gaseous GaMe2(Me-amd)⁺, doublet, cation of: (N,N'-dimethylacetamidinato)dimethylgallium / ωB97X-D3(BJ) / zero-point vibrational energy: 5.518 eV